crystal, space group, system, theory, remark, substitutional energy [eV]
RhClI₂, -, "substitutional Te impurity at the I site (TeI) in a sheet, 1 out of 16", DFT (r2SCAN), -, 0.66
SnAuNi₂, I4/mmm, "substitutional Pb impurity at the Sn site (PbSn), 1 out of 8", DFT (r2SCAN), -, 0.91
Ti₂ZrH₄, Fd3̄m, "substitutional W impurity at the Ti site (WTi), 1 out of 16", PET-OMat-S+D3(BJ) (machine-learned potential), -, 1.20
InAuMg₂, P4/mmm, "substitutional Pb impurity at the In site (PbIn), 1 out of 8", DFT (r2SCAN), -, 0.24
Ga₅InAsSb₅, P3m1, "substitutional P impurity at the Sb site (PSb) (site 1 of 5), 1 out of 20", DFT (LDA), doubtful: it includes the strain energy of another functional's geometry, -0.18
Y₈Te, P6̄2m, "substitutional Bi impurity at the Y site (BiY) (12-fold site), 1 out of 24", r²SCAN+rVV10, -, -0.74
ZrSi₂ (zirconium disilicide), C2/c, "substitutional In impurity at the Zr site (InZr), 1 out of 10", hybrid DFT (HSE06), doubtful: it includes the strain energy of another functional's geometry, 5.40
W₂NbS₃Te₃, Cm, "substitutional As impurity at the S site (AsS) (site 2 of 3), 1 out of 9", BEEF-vdW, doubtful: it includes the strain energy of another functional's geometry, 1.62
beta2-ThNa₂F₆, -, "substitutional Cl impurity at the F site (ClF) (3-fold site), 1 out of 18", hybrid DFT (HSE06), -, 2.38
CdZn3Se2Te2, P3m1, "Al substituting for Cd, 1 in 4", DFT-PBEsol, -, 0.30
Co₂₁Mn₂B₆, Fm3̄m, "substitutional Al impurity at the B site (AlB), 1 out of 6", DFT-PBEsol, -, 2.52
ordered Mg₀.₃₇₅Cd₀.₂₅Zn₀.₃₇₅O, Cm, "substitutional Cl impurity at the O site (ClO) (site 4 of 8), 1 out of 16", hybrid DFT (HSE06), doubtful: it includes the strain energy of another functional's geometry, 3.03